DFT results

In₂AgAsTe₂ (space group I-4m2) was studied in PBEsol (remark: doubtful: it relaxed to a cell whose proportions differ from the given one's by over 8%), where its Hill-averaged shear modulus G_H equals 16.84 GPa, its modulus of elasticity (Hill average) equals 45.21 GPa, its Hill-averaged Poisson ratio equals 0.342, its longitudinal wave speed c_L in a polycrystal equals 3.454 km s⁻¹, its isotropic aggregate V_S equals 1.691 km s⁻¹ and its Debye temperature from elastic constants equals 179.3 K.
Within vdW-DF2, sodium at the bismuth position in Bi₂MgO₆ (space group P4₂/mnm) (1/8 substitution) (remark: doubtful: it includes the strain energy of another functional's geometry) is found to have a substitution energy E_sub of 4.18 eV.
Within AK13, iridium at the nickel position in NiBaO₂ (space group Cmcm) (25% Ir doping) is found to have a theoretical energy gap between occupied and unoccupied states of 0.000 eV.
Within PBEsol, Ag substituting for Nb in NbS (space group P3m1) (1 in 18) is found to have a N(E) within ~0.4 eV of E_F of 0.545 states/eV per atom.
the (010) Cu₂USr₂S₅ surface (space group C2/m) (3.9 Å thick film) was studied in HSE06, where its ionization potential (IP) equals 4.91 eV.
Cobalt at the lithium position in AlLiK₂H₆ (space group Fm-3m) (1/4 substitution) was studied in r2SCAN, where its unit cell dimension a equals 7.693 Å, its mean dopant-site bond length (CN = 6) equals 1.973 Å and its lattice volume change on a per-atom basis equals -2.681 %.
Within r2SCAN, a neutral Li interstitial in LaYbO3 (space group Pnma) (40-atom cell) is found to have a N(E) within ~0.4 eV of E_F of 0.487 states/eV per atom.
Chlorine at the sulfur position in BiPdS (space group P2₁3) (1/8 substitution) was studied in r²SCAN+SOC, where its N(E) within ~0.4 eV of E_F equals 0.362 states/eV per atom.
Within HSEsol+SOC, TaZrC₂ (space group P3m1) is found to have a N(E) within ~0.4 eV of E_F of 0.212 states/eV per atom.
Within optB88-vdW, the (001) SnGe₃ surface (space group Cmcm) (6.3 Å thick hydrogen-passivated film) is found to have an ionization potential (IP) of 4.82 eV.
Within PBEsol, a neutral calcium vacancy (next to 10 Al and 3 Pd) in Al₄CuPdCa₂ (space group Amm2) (32-atom cell, μ_i = μ_i(pure element)) is found to have a ΔE_f of 2.63 eV.
Iridium at the aluminum position in chalcopyrite copper aluminum selenide (space group I-42d) (1/10 substitution) was studied in HSEsol (remark: doubtful), where its theoretical widest gap in the density of states around E_F equals 0.382 eV and its theoretical energy gap between occupied and unoccupied states equals 0.382 eV. As measured, undoped CuAlSe2 (I-42d) has a band gap of 2.67 eV (direct).
Within PBEsol+SOC, the (110) NaCl-type cerium monoantimonide surface (13.3 Å thick film) is found to have a magnetic moment per atom of 0.37 μB per atom.
Cd substituting for Al (2-fold site) in RhAl5 (space group I4/mcm) (1 in 20) was studied in PBEsol, where its N(E) within ~0.4 eV of E_F equals 0.362 states/eV per atom.
Within mBEEF, the (001) surface of ZrPdSb (space group Pnma) (7.9 Å film) (remark: doubtful: it includes the strain energy of another functional's geometry) is found to have a surface formation energy of 1.53 J/m2.
Within PET-OMat-S (machine-learned potential), zinc at the gallium position (5-fold site) in Ga₆NiCa (space group P4/mmm) (1/24 substitution) is found to have a substitution energy E_sub of 0.07 eV.